PtS2 monolayer on a Cr (100) electrode; r2SCAN+rVV10 with HSE06 band edges (remark: the sheet didn't stay whole; this method failed a lab check: a barrier's change between two contacts, against spectra); ΦBn 1.867 eV; ΦBp 0.783 eV
interface between Rh (111) and PbWO4 (101) (scheelite type); r2SCAN+rVV10 with HSE06 band edges; ΦBn 2.09 eV
CaMg2/AlN (10-10) Schottky junction; r2SCAN with HSE06 band edges (remark: this method failed its lab check); ΦBn 2.42 eV; ΦBp 3.19 eV
ScPt on Si(111); r2SCAN with HSE06 band edges (remark: this method failed its lab check); ΦBn 0.26 eV; ΦBp 0.86 eV
MoSSe monolayer (Se side down) on a Ru (0001) electrode; r2SCAN+rVV10 with HSE06 band edges (remark: this method failed a lab check: a barrier's change between two contacts, against spectra); ΦBn 0.941 eV; ΦBp 1.007 eV
Tb/c-BN (110) Schottky junction; r2SCAN with HSE06 band edges (remark: this method failed its lab check; 4f levels left out); ΦBn 2.87 eV; ΦBp 2.91 eV
YIr2/Si (001) Schottky junction; r2SCAN with HSE06 band edges (remark: this method failed its lab check); ΦBn 0.73 eV; ΦBp 0.39 eV
P4/mmm PdHg (110) deposited on P4mm PbTiO3 (100); r2SCAN+rVV10 with HSE06 band edges (remark: this method failed a lab check: a barrier's change between two metals on one substrate); ΦBn 0.42 eV; ΦBp 2.44 eV
Be substituting for Ga at the Pt(311)/GaN(10-10) interface, 2.02×10¹⁴ atoms/cm²; hybrid DFT (HSE06) (remark: an idealized interface; the same calculation in r2SCAN failed its lab check on Si and Ge); ΦBn 1.97 eV; φB,p 1.22 eV
Cr3Ge on O-terminated diamond(111); r2SCAN with HSE06 band edges (remark: this method failed its lab check); ΦBn 2.71 eV; ΦBp 2.59 eV
ErPt2/diamond (110) Schottky junction; r2SCAN with HSE06 band edges (remark: this method failed its lab check; 4f levels left out); ΦBn 4.11 eV; ΦBp 1.19 eV
MgB2/4H-SiC (0001) Schottky junction; r2SCAN with HSE06 band edges (remark: this method failed its lab check); ΦBn 1.89 eV; ΦBp 1.25 eV
ZrSi2/6H-SiC (000-1) Schottky junction; r2SCAN with HSE06 band edges (remark: this method failed its lab check); ΦBn 1.73 eV; ΦBp 1.18 eV
Be/β-Ga2O3 (010) Schottky junction; r2SCAN with HSE06 band edges (remark: this method failed its lab check); ΦBn 0.00 eV; ΦBp 4.19 eV
amorphous Al0.9Si0.1O1.55/4H-SiC; r2SCAN with hybrid band edges (remark: a learned potential made the glass; this method failed a lab check: barrier for electrons); electron tunneling barrier 1.219 eV
amorphous BGaO3/MoS2 monolayer; r2SCAN with hybrid band edges (remark: a learned potential made the glass; this method failed its lab check); electron tunneling barrier 1.226 eV; hole tunneling barrier 3.627 eV
Pm-3m YMg(100) on Pnma Ca2Sn(001); r2SCAN+rVV10 with HSE06 band edges (remark: this method failed a lab check: a barrier's change between two metals on one substrate); ΦBn 0.43 eV; ΦBp -0.05 eV
Co2Si/GaP (001) Schottky junction; r2SCAN with HSE06 band edges (remark: this method failed a lab check: a barrier's change between two contacts on one III–V crystal; this method failed a lab check: a barrier's change between two nitrides or other such compounds on Si or Ge); ΦBn 1.36 eV; ΦBp 0.87 eV
interstitial H at the sevenfold CoSi2(001)/Si(001) interface, 1.69×10¹⁴ atoms/cm²; DFT (r2SCAN) (remark: an idealized interface; this method failed its lab check); ΦBn 0.49 eV; φB,p 0.28 eV
I4/mcm CuAl2 (110) deposited on F-43m CdS (110); r2SCAN+rVV10 with HSE06 band edges (remark: this method failed a lab check: a barrier's change between two metals on one substrate); ΦBn 0.42 eV; ΦBp 1.69 eV
CuS2/AlN (0001) Schottky junction; r2SCAN with HSE06 band edges (remark: this method failed its lab check); ΦBn 2.85 eV; ΦBp 2.76 eV
ErS/AlGaN2 (10-10) Schottky junction; r2SCAN with HSE06 band edges (remark: this method failed its lab check; 4f levels left out); ΦBn 1.55 eV; ΦBp 2.64 eV
amorphous Al0.5B0.5O0.6N0.6/Si; r2SCAN with hybrid band edges (remark: a learned potential made the glass; this method failed its lab check); electron tunneling barrier 1.905 eV; hole tunneling barrier 2.786 eV
TiSi2/SiGe (001) Schottky junction; r2SCAN with HSE06 band edges; ΦBn 0.60 eV; ΦBp 0.44 eV
amorphous Si0.9Mg0.1O1.9 on SiGe3; r2SCAN with hybrid band edges (remark: a learned potential made the glass; this method failed its lab check); electron tunneling barrier 3.757 eV; hole tunneling barrier 4.295 eV
MoSSe monolayer (S side down) on a HfN (100) electrode; r2SCAN+rVV10 with HSE06 band edges (remark: this method failed a lab check: a barrier's change between two contacts, against spectra); ΦBn 0.371 eV; ΦBp 1.576 eV
amorphous Nb0.9Al0.1O2.4/GaN; r2SCAN with hybrid band edges (remark: a learned potential made the glass; this method failed a lab check: barrier for electrons); electron tunneling barrier 0.795 eV
HfCo2 on ZnO(0001); r2SCAN with HSE06 band edges (remark: this method failed its lab check); ΦBn -1.03 eV; ΦBp 3.53 eV
Pnnm PtGe2 (010) deposited on I-42d CuBS2 (110); r2SCAN+rVV10 with HSE06 band edges (remark: this method failed a lab check: a barrier's change between two metals on one substrate); ΦBn 1.34 eV; ΦBp 1.40 eV
ZrSe2 monolayer on a Re (0001) electrode; r2SCAN+rVV10 with HSE06 band edges (remark: this method failed a lab check: a barrier's change between two contacts, against spectra); ΦBn 0.294 eV; ΦBp 0.748 eV
I41/amd Sn (110) deposited on Fddd SrN6 (011); r2SCAN+rVV10 with HSE06 band edges (remark: this method failed a lab check: a barrier's change between two metals on one substrate); ΦBn 2.22 eV; ΦBp 2.69 eV
Sb_Si substitutional defect at the Si(110)/C49-TiSi2(021) interface, 1.19×10¹⁴ atoms/cm²; hybrid DFT (HSE06) (remark: an idealized interface; the same calculation in r2SCAN failed its lab check); ΦBn 0.41 eV; φB,p 0.74 eV